{"formula": "gaseous In2(C5H10N)2(Me)4 in the saturated vapor over solid In2(C5H10N)2(Me)4 (C5H10N has SMILES [NH-]C1CCCC1)", "case": "molecular crystal, space group P21, hypothetical packing copied from the Al analogue", "xc": "r²SCAN+rVV10//rev-vdW-DF2", "remark": "the same calculation in rev-vdW-DF2 missed its lab check on differences between like compounds; melting and decomposition are ignored; the real compound may be bridged, and far less volatile", "mole fraction at T(P_vap = 1 Torr)": 1}
{"formula": "gaseous Ag2(C10H19N2)2 in the saturated vapor over solid Ag2(C10H19N2)2 (C10H19N2 has SMILES CC(C)(C)N=C1CCC(C)(C)[N-]1)", "case": "2 formula units per primitive cell of the P21/c molecular crystal", "xc": "rev-vdW-DF2", "remark": "this method missed its lab check on differences between like compounds; melting and decomposition are ignored; this method overstates metal-organics' vapor pressures, on average over tenfold; a very soft mode may overstate the entropy and pressure; this functional's sublimation energies depend on the pseudopotentials", "mole fraction at T(P_vap = 1 Torr)": 1}